Relaxed structures from a DFT study of the reaction Hf-O + H2 → Hf-H + H-O of one molecule with one Hf-O bond in amorphous La2Hf2O7

They can include metastable forms, forms that only their symmetry keeps from distorting, and reference structures, such as a clean host or a free molecule. Many lattices were held, and may come from another functional. Learned potentials proposed many of the starting structures, and made any amorphous part.

A cell of the film with the gas or its products, at a minimum along the reaction's path (2 H, 20 Hf, 20 La and 70 O atoms), relaxed in r2SCAN+rVV10:
112
Lattice="11.8573 -0.4144 -0.0986 -0.4156 11.5964 -0.2173 -0.1021 -0.2218 11.5082" pbc="T T T"
O 1.133 2.29 0.011
O 10.479 3.513 0.019
O 11.434 8.951 0.031
O 5.133 4.427 0.144
Hf 10.466 7.113 0.158
O 6.809 8.762 0.39
O 4.124 1.814 0.468
O 7.72 3.516 0.538
La 0.798 4.71 0.627
O 1.849 11.437 0.721
O 10.399 0.899 0.935
La 1.867 9.114 0.938
La 8.533 10.599 0.863
O 4.244 9.708 1.041
La 7.157 5.591 1.498
O 4.94 7.005 1.48
O 3.002 5.277 1.565
Hf 4.199 3.48 1.735
O -0.241 6.585 1.73
O 9.326 7.657 1.783
La 0.489 0.784 2.115
La 9.275 2.576 2.077
Hf 5.735 8.825 2.126
La 4.306 0.234 2.385
O 10.442 10.282 2.48
O 5.485 2.271 2.68
O 2.609 2.565 2.696
O 11.696 3.264 2.755
O 2.492 7.883 2.826
O 8.362 0.55 2.874
O 7.627 9.359 2.937
H 0.031 8.39 2.951
O 5.217 4.812 3.107
H -0.009 9.151 3.064
O 8.593 4.855 3.172
O 5.489 10.544 3.236
Hf 3.857 6.366 3.29
O 1.872 10.579 3.308
Hf 9.47 8.862 3.395
La 10.863 5.469 3.729
O 5.498 7.626 3.931
Hf 1.403 3.29 4.171
Hf 7.142 11.142 4.154
O 2.716 4.928 4.368
O 0.609 1.273 4.502
Hf 1.88 8.831 4.533
O 9.737 7.393 4.698
O 4.199 0.678 4.756
La 5.002 2.931 4.889
O 8.942 10.272 5.047
Hf 2.309 0.264 5.206
O 3.294 7.227 5.19
La 7.658 5.97 5.341
O 0.641 7.316 5.256
O 6.892 1.05 5.549
O 0.43 4.542 5.475
O 2.539 2.408 5.586
O 3.297 9.769 5.593
O 0.677 10.202 5.687
O 6.419 9.721 5.834
O 10.049 2.154 6.149
Hf 4.86 8.325 6.075
O 6.679 4.128 6.173
O 9.779 5.075 6.202
Hf 1.962 5.918 6.188
La 11.068 0.094 6.378
O 5.775 6.732 6.834
La 5.178 0.041 6.949
La 10.786 7.25 6.9
Hf 8.197 9.546 6.929
Hf 11.076 3.668 7.044
O 8.381 7.539 7.115
O 2.677 0.429 7.23
La 7.944 2.415 7.272
O 4.719 2.5 7.251
O 2.904 4.509 7.307
O 10.227 9.539 7.574
O 8.929 -0.025 7.655
Hf 2.619 2.496 7.672
O 2.511 7.264 7.685
O 0.38 5.765 7.764
O 4.511 9.3 7.825
O 0.5 2.512 7.863
La 2.122 9.785 7.949
La 5.119 4.843 8.031
O 6.482 0.839 8.644
O 9.941 3.548 8.701
O 7.192 9.471 8.739
O 0.417 8.476 8.93
O 7.066 3.983 9.18
Hf 1.431 6.626 9.349
La 7.533 7.126 9.366
Hf 8.017 -0.161 9.536
O 3.298 2.142 9.509
Hf 10.894 9.414 9.611
O 0.796 -0.189 9.762
O 3.204 10.831 9.783
O 9.628 7.803 9.856
O 8.571 1.733 10.006
O 5.299 6.522 9.967
La 11.018 1.359 10.133
O 9.406 10.755 10.1
O 2.416 5.085 10.256
La 4.94 9.34 10.273
Hf 8.789 3.798 10.382
La 5.854 2.087 10.581
O -0.094 6.277 10.641
O 2.781 7.657 10.707
Hf 2.484 0.767 10.765
O 8.643 5.721 11.109
O 6.862 -0.286 11.187
Hf 3.917 5.937 11.318

A cell of the film with the gas or its products, at a minimum along the reaction's path (2 H, 20 Hf, 20 La and 70 O atoms), relaxed in r2SCAN+rVV10:
112
Lattice="11.8573 -0.4144 -0.0986 -0.4156 11.5964 -0.2173 -0.1021 -0.2218 11.5082" pbc="T T T"
O 1.147 2.327 -0.011
O 10.485 3.575 0.04
O 11.412 8.979 0.004
Hf 10.448 7.149 0.07
O 5.14 4.45 0.158
O 6.849 8.735 0.34
O 4.126 1.829 0.469
O 7.728 3.536 0.548
La 0.838 4.661 0.642
O 1.864 11.463 0.706
O 10.424 0.95 0.92
La 8.546 10.651 0.883
La 1.846 9.151 0.967
O 4.276 9.704 1.041
La 7.16 5.581 1.52
O 4.96 7.015 1.49
O 3.006 5.297 1.583
Hf 4.209 3.495 1.739
O -0.009 6.779 1.723
O 9.449 7.543 1.822
La 0.502 0.768 2.13
La 9.301 2.607 2.086
Hf 5.795 8.827 2.104
La 4.34 0.232 2.379
H 0.062 7.519 2.384
O 10.397 10.343 2.406
O 5.49 2.289 2.677
O 2.587 2.613 2.67
O 2.458 7.894 2.828
O 8.398 0.579 2.881
O -0.163 3.78 2.877
O 7.73 9.318 2.902
O 5.217 4.838 3.126
O 8.6 4.849 3.199
O 5.568 10.55 3.19
Hf 3.834 6.394 3.3
O 1.848 10.626 3.276
H -0.1 8.64 3.358
Hf 9.635 8.821 3.38
La 10.798 5.466 3.906
O 5.472 7.662 3.933
Hf 7.213 11.119 4.145
Hf 1.411 3.311 4.179
O 2.722 4.944 4.391
O 0.621 1.302 4.494
Hf 1.708 8.831 4.491
O 4.23 0.682 4.734
O 9.627 7.385 4.789
La 5.017 2.947 4.885
O 8.987 10.251 5.044
Hf 2.331 0.264 5.191
O 3.221 7.261 5.18
La 7.568 6.048 5.333
O 0.59 7.321 5.416
O 6.941 1.036 5.529
O 0.444 4.544 5.509
O 3.2 9.789 5.541
O 2.566 2.414 5.574
O 0.628 10.29 5.695
O 6.423 9.719 5.807
Hf 4.794 8.366 6.013
O 10.072 2.145 6.168
O 6.691 4.159 6.171
O 9.808 5.044 6.182
Hf 1.965 5.936 6.229
La 11.082 0.061 6.371
O 5.677 6.748 6.76
La 5.204 0.048 6.918
Hf 8.182 9.534 6.921
La 10.7 7.184 7.024
Hf 11.112 3.634 7.076
O 2.72 0.438 7.223
La 7.956 2.433 7.246
O 4.744 2.517 7.239
O 8.299 7.518 7.184
O 2.91 4.506 7.323
O 8.919 -0.042 7.649
O 10.208 9.515 7.581
Hf 2.652 2.493 7.664
O 2.541 7.239 7.747
O 0.384 5.743 7.824
O 4.478 9.346 7.775
O 0.531 2.509 7.881
La 2.096 9.79 7.901
La 5.118 4.873 8.02
O 6.491 0.869 8.623
O 9.948 3.547 8.714
O 7.157 9.499 8.732
O 0.417 8.477 8.951
O 7.064 3.996 9.185
Hf 1.431 6.637 9.382
La 7.474 7.19 9.448
Hf 8.006 -0.145 9.528
O 3.337 2.152 9.507
Hf 10.898 9.455 9.596
O 0.783 -0.157 9.743
O 9.646 7.797 9.815
O 3.17 10.83 9.767
O 5.255 6.533 9.947
O 8.571 1.746 10.024
La 11.006 1.379 10.139
O 9.398 10.767 10.097
O 2.398 5.088 10.303
La 4.903 9.378 10.255
Hf 8.78 3.815 10.382
La 5.843 2.111 10.557
O -0.117 6.25 10.684
Hf 2.491 0.787 10.756
O 2.763 7.664 10.751
O 8.625 5.748 11.099
O 6.819 -0.27 11.162
Hf 3.911 5.96 11.339

A cell of the film after the reaction (2 H, 20 Hf, 20 La and 70 O atoms), relaxed in r2SCAN+rVV10:
112
Lattice="11.8573 -0.4144 -0.0986 -0.4156 11.5964 -0.2173 -0.1021 -0.2218 11.5082" pbc="T T T"
O 1.131 2.289 -0.029
O 10.499 3.566 0.031
O 11.459 8.969 0.025
Hf 10.513 7.136 0.13
O 5.156 4.469 0.166
O 6.868 8.699 0.312
O 4.127 1.853 0.461
O 7.742 3.543 0.559
La 0.864 4.599 0.594
O 2.297 -0.097 0.935
O 10.414 0.96 0.916
La 1.878 9.211 0.93
La 8.524 10.697 0.894
O 4.286 9.72 1.033
La 7.174 5.578 1.54
O 4.932 7.041 1.479
O 2.998 5.308 1.562
Hf 4.207 3.513 1.737
O 0.075 6.656 1.774
O 9.532 7.439 1.92
La 0.489 0.77 2.126
La 9.33 2.632 2.114
Hf 5.804 8.841 2.088
H 0.903 7.036 2.182
La 4.356 0.259 2.376
O 10.375 10.342 2.37
O 5.49 2.32 2.683
O 2.574 2.642 2.656
O 11.684 3.353 2.763
O 2.258 7.799 2.787
O 8.421 0.603 2.912
O 7.743 9.31 2.874
O 5.195 4.872 3.133
O 8.601 4.86 3.214
O 5.596 10.577 3.158
Hf 3.806 6.41 3.277
O 1.846 10.621 3.264
Hf 9.654 8.834 3.404
H -0.173 8.717 3.491
La 10.813 5.599 3.819
O 5.391 7.735 3.892
Hf 1.385 3.324 4.169
Hf 7.224 11.123 4.156
O 2.703 4.958 4.377
O 0.614 1.303 4.485
Hf 1.639 8.849 4.485
O 4.229 0.697 4.722
O 9.587 7.412 4.841
La 4.992 2.972 4.894
O 8.99 10.248 5.049
O 3.166 7.299 5.132
Hf 2.33 0.273 5.184
La 7.595 6.021 5.365
O 0.557 7.34 5.45
O 6.942 1.028 5.537
O 0.422 4.573 5.486
O 3.164 9.81 5.525
O 2.552 2.423 5.563
O 0.609 10.319 5.701
O 6.419 9.707 5.795
Hf 4.76 8.378 5.977
O 10.064 2.135 6.167
O 6.687 4.14 6.182
O 9.772 5.043 6.22
Hf 1.952 5.945 6.211
La 11.077 0.056 6.383
O 5.613 6.724 6.665
La 5.2 0.056 6.912
Hf 8.166 9.507 6.931
Hf 11.1 3.637 7.054
La 10.671 7.149 7.059
O 2.72 0.45 7.217
O 4.736 2.521 7.234
O 8.26 7.497 7.249
La 7.955 2.435 7.252
O 2.914 4.516 7.298
O 10.188 9.488 7.605
O 8.912 -0.06 7.654
Hf 2.646 2.506 7.655
O 2.542 7.247 7.729
O 0.389 5.731 7.826
O 4.462 9.359 7.752
O 0.528 2.509 7.868
La 2.074 9.794 7.881
La 5.119 4.896 8.01
O 6.48 0.871 8.628
O 9.957 3.533 8.717
O 7.135 9.503 8.737
O 0.413 8.47 8.952
O 7.071 4.015 9.2
Hf 1.443 6.639 9.368
Hf 7.995 -0.147 9.526
O 3.329 2.153 9.5
La 7.494 7.217 9.555
Hf 10.896 9.445 9.608
O 0.779 -0.17 9.737
O 3.14 10.8 9.778
O 5.251 6.545 9.923
O 9.67 7.789 9.895
O 8.558 1.748 10.026
La 10.989 1.366 10.121
O 9.39 10.758 10.103
La 4.893 9.375 10.22
O 2.423 5.086 10.272
Hf 8.793 3.822 10.387
La 5.86 2.132 10.563
Hf 2.494 0.789 10.742
O -0.089 6.254 10.693
O 2.772 7.668 10.737
O 8.672 5.741 11.149
O 6.806 -0.27 11.164
Hf 3.917 5.968 11.324

A cell of the film with the gas or its products, at a minimum along the reaction's path (2 H, 20 Hf, 20 La and 70 O atoms), relaxed in r2SCAN+rVV10:
112
Lattice="11.8788 0.213 0.0345 0.2146 11.7602 0.1071 0.031 0.102 11.602" pbc="T T T"
O 4.181 0.912 0.289
O 11.336 2.656 0.272
O 1.237 7.151 0.303
O 6.989 8.03 0.3
O 8.375 1.971 0.376
O 9.196 5.04 0.361
O 1.488 4.582 0.884
O 4.649 9.846 0.949
O 5.232 3.926 1.061
H 0.368 8.836 1.189
O 1.257 0.701 1.315
Hf 9.645 3.233 1.302
Hf 3.479 5.03 1.338
O 10.217 10.945 1.439
La 7.095 5.693 1.522
O 4.763 6.914 1.554
H 11.628 9.332 1.553
Hf 3.077 11.163 1.571
Hf 0.919 2.746 1.688
Hf 8.342 0.27 1.764
La 11.641 6.519 1.825
Hf 4.764 2.028 1.852
O 9.659 7.975 1.87
O 2.966 2.993 2.118
Hf 5.861 8.587 2.062
O 7.406 10.074 2.253
O 11.175 4.194 2.403
O 6.644 1.397 2.514
O 9.738 1.622 2.61
O 8.266 3.908 2.647
O 2.023 9.972 2.732
O 3.929 0.446 2.909
O 3.151 5.729 3.247
O 7.276 7.559 3.247
Hf 8.898 9.026 3.402
La 11.718 11.62 3.52
O 0.62 2.083 3.593
O 4.874 9.249 3.647
O 0.624 7.091 3.716
O 4.944 2.891 3.912
O 6.3 4.99 3.929
Hf 7.011 3.011 3.97
O 10.838 9.453 4.025
O 8.757 11.181 3.97
La 2.711 8.274 4.21
La 6.016 11.166 4.33
Hf 4.336 4.892 4.533
La 10.598 3.438 4.596
La 2.666 1.735 4.667
O 7.08 1.437 5.238
Hf 11.287 7.874 5.231
O 10.399 1.154 5.286
O 9.02 8.07 5.264
O 8.285 3.872 5.418
O 10.808 5.797 5.403
O 1.66 11.464 5.487
O 4.822 6.437 5.644
La 7.313 6.367 5.576
O 3.119 3.865 5.708
O 4.222 0.304 5.76
Hf 8.876 11.914 5.929
O 1.017 8.374 6.129
O 3.71 9.158 6.253
O 7.354 10.652 6.406
O 10.178 10.68 6.936
Hf 3.114 10.864 6.876
O 1.647 1.914 7.014
La 11.705 0.585 7.189
O 10.561 3.466 7.189
La 5.734 1.241 7.378
Hf 8.391 3.416 7.423
Hf 10.92 5.553 7.4
O 10.884 7.641 7.44
O 8.324 1.373 7.642
Hf 2.506 3.661 7.617
O 0.978 5.016 7.635
La 8.748 9.021 7.647
O 6.455 3.655 7.69
La 4.162 7.397 7.7
O 8.832 5.451 7.811
O 6.655 7.419 7.801
O 1.476 10.415 8.037
Hf 0.524 8.682 8.213
O 4.046 2.522 8.396
O 3.673 5.213 8.406
O 4.27 11.36 8.534
O 2.013 7.737 9.061
O 0.698 0.772 9.499
La 11.352 2.889 9.56
O 8.749 3.35 9.568
O 10.953 5.34 9.583
O 7.48 9.618 9.573
O 6.268 1.237 9.674
O 1.807 3.292 9.665
La 5.22 4.102 9.72
O 10.06 0.698 9.773
O 4.899 8.452 9.798
O 11.21 9.481 9.791
La 2.837 1.101 9.856
O 8.866 7.455 9.854
Hf 6.745 7.683 9.86
Hf 8.958 5.456 9.975
Hf 8.243 1.335 10.106
La 1.508 5.596 10.107
O 6.892 5.683 10.403
La 5.78 10.861 10.576
O 3.67 5.718 11.056
La 11.955 11.331 11.177
O 2.447 10.643 11.293
La 3.176 8.324 11.361
La 9.144 9.291 11.463
O 7.973 11.471 11.526

A cell of the film after the reaction (2 H, 20 Hf, 20 La and 70 O atoms), relaxed in r2SCAN+rVV10:
112
Lattice="11.8788 0.213 0.0345 0.2146 11.7602 0.1071 0.031 0.102 11.602" pbc="T T T"
O 4.312 0.783 0.312
O 11.265 2.579 0.284
O 9.182 5.01 0.339
O 0.982 7.272 0.27
O 6.999 8.012 0.304
O 8.357 1.945 0.354
O 1.711 1.093 0.659
O 1.477 4.627 0.907
O 4.687 9.858 0.931
O 5.197 3.853 1.014
Hf 9.611 3.221 1.337
Hf 3.503 4.994 1.355
O 10.172 10.963 1.417
Hf 3.048 11.173 1.429
La 7.064 5.685 1.485
Hf 0.956 2.736 1.571
O 4.787 6.861 1.586
Hf 8.24 0.246 1.698
O 9.672 7.992 1.848
Hf 4.724 1.98 1.872
La 11.608 6.515 1.867
H 1.093 10.967 1.91
Hf 5.862 8.591 2.038
O 2.972 3.031 2.186
H 1.525 9.107 2.196
O 2.494 9.174 2.228
O 7.4 10.068 2.271
O 11.136 4.155 2.428
O 6.583 1.312 2.519
O 8.127 3.904 2.542
O 9.541 1.631 2.676
O 3.773 0.39 2.887
O 7.28 7.53 3.231
O 3.185 5.647 3.282
O 0.581 1.849 3.363
Hf 8.883 8.977 3.412
La 11.326 11.648 3.579
O 0.722 7.089 3.731
O 4.923 9.192 3.683
O 4.97 2.818 3.905
Hf 7.043 2.964 3.956
O 6.319 4.932 4.041
O 10.855 9.37 4.001
O 8.806 11.127 4.011
La 2.94 7.964 4.334
La 5.962 11.146 4.346
Hf 4.355 4.781 4.565
La 2.559 1.683 4.656
La 10.733 3.425 4.684
O 7.03 1.399 5.244
Hf 11.363 7.851 5.238
O 9.015 8.026 5.268
O 10.31 1.203 5.357
O 8.377 3.793 5.362
O 10.866 5.792 5.405
O 4.681 6.441 5.606
La 7.274 6.381 5.599
O 1.671 11.461 5.571
O 3.155 3.777 5.737
O 4.166 0.296 5.756
Hf 8.801 11.911 5.986
O 1.088 8.289 6.181
O 3.799 9.119 6.288
O 7.302 10.621 6.405
O 1.249 2.198 6.775
O 10.137 10.671 6.924
Hf 3.131 10.797 6.906
La 11.699 0.526 7.2
O 10.498 3.517 7.231
La 5.643 1.282 7.359
Hf 8.359 3.42 7.385
Hf 10.88 5.579 7.42
O 10.859 7.663 7.439
Hf 2.377 3.684 7.595
O 6.401 3.692 7.593
O 0.957 5.151 7.642
La 8.732 8.988 7.639
O 8.249 1.375 7.665
O 8.769 5.471 7.779
La 4.113 7.367 7.777
O 6.59 7.392 7.811
O 1.484 10.354 8.04
Hf 0.52 8.65 8.247
O 3.907 2.516 8.343
O 3.623 5.194 8.409
O 4.234 11.386 8.542
O 1.999 7.719 9.121
O 0.7 0.761 9.396
La 11.278 2.863 9.549
O 8.667 3.354 9.536
O 1.698 3.32 9.627
O 10.903 5.319 9.57
O 7.461 9.599 9.552
O 6.196 1.317 9.656
La 5.195 4.09 9.657
O 10.028 0.715 9.773
O 8.842 7.437 9.84
O 11.181 9.522 9.777
Hf 6.715 7.689 9.87
O 4.866 8.442 9.85
La 2.8 1.182 9.97
Hf 8.906 5.438 9.968
Hf 8.185 1.334 10.078
La 1.432 5.614 10.14
O 6.845 5.674 10.402
La 5.711 10.851 10.518
O 3.603 5.735 11.082
O 2.483 10.604 11.189
La 11.968 11.363 11.17
La 9.157 9.283 11.436
La 3.112 8.283 11.456
O 7.916 11.456 11.478

A cell of the film after the reaction (2 H, 20 Hf, 20 La and 70 O atoms), relaxed in r2SCAN+rVV10:
112
Lattice="11.8788 0.213 0.0345 0.2146 11.7602 0.1071 0.031 0.102 11.602" pbc="T T T"
O 11.378 2.762 0.131
O 0.997 7.272 0.192
O 6.954 8.032 0.237
O 4.18 0.817 0.274
O 9.196 5.029 0.298
O 8.297 2.008 0.401
O 1.482 4.627 0.899
O 4.572 9.758 0.932
O 5.229 3.84 0.957
O 1.253 0.688 1.196
Hf 9.707 3.229 1.202
Hf 3.501 4.977 1.312
La 7.112 5.655 1.443
O 10.174 10.774 1.414
O 4.783 6.811 1.498
Hf 3.043 11.126 1.524
Hf 0.923 2.731 1.627
Hf 8.35 0.253 1.75
Hf 4.772 1.962 1.83
La 11.615 6.5 1.807
O 9.637 7.919 1.795
O 2.966 2.946 2.023
Hf 5.827 8.506 2.002
O 7.326 10.027 2.237
O 9.921 1.518 2.369
O 11.184 4.145 2.365
O 6.659 1.382 2.486
O 8.409 3.903 2.65
O 1.936 9.938 2.654
O 3.904 0.381 2.889
O 3.125 5.695 3.214
O 7.277 7.521 3.171
Hf 8.891 9.015 3.3
La 11.728 11.546 3.389
O 0.634 2.041 3.518
O 4.819 9.118 3.606
O 6.242 4.986 3.711
O 0.608 7.076 3.699
O 4.91 2.86 3.842
Hf 7.074 3.073 3.899
O 8.708 11.198 3.876
O 10.81 9.422 3.966
La 2.635 8.248 4.185
La 5.953 10.98 4.321
H 8.603 1.95 4.44
La 10.486 3.286 4.502
Hf 4.318 4.838 4.477
La 2.606 1.669 4.668
H 5.587 1.72 4.933
O 10.572 0.989 5.175
O 6.514 1.515 5.226
Hf 11.225 7.846 5.184
O 8.971 8.105 5.191
O 10.724 5.783 5.311
O 8.036 4.051 5.454
La 7.277 6.394 5.452
O 1.725 11.368 5.497
O 4.841 6.339 5.624
Hf 8.671 0.223 5.684
O 3.143 3.797 5.692
O 4.197 0.247 5.774
O 0.973 8.351 6.084
O 3.742 9.075 6.222
O 7.332 10.723 6.306
O 10.076 10.714 6.814
Hf 3.141 10.763 6.888
O 1.503 1.937 6.957
La 11.725 0.446 7.11
O 10.451 3.452 7.071
Hf 10.866 5.502 7.297
O 8.269 1.424 7.35
Hf 8.281 3.46 7.396
O 10.828 7.608 7.363
La 5.693 1.122 7.483
Hf 2.466 3.619 7.587
O 0.927 4.969 7.574
La 8.701 9.058 7.574
La 4.143 7.298 7.677
O 6.63 7.441 7.74
O 6.373 3.575 7.815
O 8.789 5.463 7.78
O 1.494 10.303 8.025
Hf 0.507 8.583 8.156
O 3.965 2.438 8.396
O 3.626 5.15 8.403
O 4.253 11.291 8.578
O 1.979 7.635 9.022
O 0.648 0.677 9.45
La 11.311 2.817 9.4
O 8.731 3.316 9.524
O 10.917 5.282 9.494
O 7.44 9.616 9.521
O 1.743 3.247 9.631
O 11.139 9.478 9.644
O 6.261 1.2 9.73
O 9.982 0.67 9.756
La 5.16 4.047 9.75
O 8.838 7.439 9.809
Hf 6.717 7.661 9.791
O 4.85 8.384 9.777
La 2.772 1.065 9.881
Hf 8.943 5.444 9.912
La 1.41 5.533 10.103
Hf 8.205 1.347 10.187
O 6.861 5.663 10.352
La 5.757 10.795 10.621
O 3.578 5.714 11.044
La 11.927 11.218 11.098
O 2.412 10.592 11.244
La 3.082 8.263 11.316
La 9.129 9.251 11.403
O 7.964 11.453 11.549

A cell of the film after the reaction (2 H, 20 Hf, 20 La and 70 O atoms), relaxed in r2SCAN+rVV10:
112
Lattice="11.8573 -0.4144 -0.0986 -0.4156 11.5964 -0.2173 -0.1021 -0.2218 11.5082" pbc="T T T"
O 10.566 3.778 -0.134
O 11.267 8.856 -0.086
O 1.11 2.226 -0.044
O 5.145 4.34 0.117
O 6.879 8.738 0.281
O 4.041 1.74 0.442
O 7.82 3.652 0.637
La 0.991 4.471 0.624
O 1.787 11.252 0.594
O 10.4 1.126 0.896
La 8.34 10.884 0.917
La 1.748 8.886 0.979
O 4.277 9.574 1.047
La 7.378 5.732 1.444
O 3.066 5.332 1.521
O 5.119 6.906 1.502
O 9.564 7.088 1.572
Hf 4.251 3.448 1.724
O 10.373 10.335 1.943
La 0.5 0.769 2.03
Hf 5.892 8.783 2.054
La 9.357 2.735 2.165
La 4.316 0.091 2.28
O 2.466 2.748 2.52
O 5.453 2.147 2.627
O 11.665 3.544 2.74
O 0.043 8.045 2.811
Hf 10.026 8.662 2.826
O 7.956 9.234 2.773
O 5.823 10.639 2.897
O 8.594 0.686 3.047
O 2.662 7.976 3.009
O 5.105 4.678 3.218
O 1.742 10.746 3.231
O 8.676 4.948 3.257
Hf 3.89 6.374 3.316
La 10.985 5.58 3.887
O 5.574 7.686 3.938
Hf 1.383 3.394 4.118
O 2.281 5.234 4.108
H 11.266 9.347 4.136
Hf 7.31 11.085 4.145
Hf 1.306 8.983 4.29
O 0.598 1.398 4.413
O 9.588 7.553 4.591
O 4.26 0.513 4.683
La 5.198 2.789 4.841
H 9.332 8.389 5.036
Hf 2.324 0.406 5.119
O 8.985 10.301 5.119
La 7.627 6.028 5.28
O 2.674 2.512 5.437
O 6.956 0.996 5.498
O 3.877 6.469 5.467
O 0.673 7.419 5.537
O 3.094 9.211 5.464
O 0.46 4.546 5.573
O 6.431 9.751 5.765
O 0.795 10.5 5.792
Hf 4.856 8.241 5.986
O 10.056 2.206 6.11
O 6.723 4.161 6.109
O 9.89 5.173 6.123
Hf 2.027 5.935 6.18
La 11.089 0.099 6.312
La 5.224 -0.053 6.888
Hf 8.201 9.641 6.921
O 6.014 6.876 7.017
O 8.443 7.654 6.973
O 2.857 0.477 7.121
Hf 11.107 3.637 7.074
La 10.75 7.183 7.136
La 7.953 2.415 7.237
O 4.758 2.563 7.276
O 2.808 4.482 7.333
Hf 2.678 2.48 7.621
O 10.273 9.576 7.559
O 9.002 0.038 7.742
O 4.499 9.332 7.697
La 2.108 9.708 7.714
O 0.525 2.485 7.794
O 2.617 7.178 7.772
La 5.061 4.95 7.862
O 0.311 5.731 8.013
O 6.516 0.829 8.529
O 9.841 3.473 8.646
O 7.151 9.508 8.707
O 0.517 8.472 9.014
O 6.977 3.887 9.126
La 7.414 7.18 9.189
Hf 1.545 6.635 9.395
O 3.234 2.109 9.49
O 9.762 7.617 9.475
Hf 7.957 -0.152 9.556
Hf 10.885 9.473 9.562
O 3.199 10.841 9.615
O 0.729 -0.153 9.687
O 5.31 6.459 9.893
La 10.941 1.379 10.096
O 8.521 1.699 10.141
O 9.356 10.716 10.148
La 4.847 9.316 10.232
La 5.591 2.088 10.324
Hf 8.674 3.758 10.349
O 2.476 5.046 10.276
Hf 2.443 0.645 10.702
O 8.531 5.752 10.828
O 2.895 7.627 10.75
O 6.662 -0.27 11.098
O 0.278 6.451 11.182
Hf 4.008 5.894 11.331
Hf 10.324 6.817 11.26
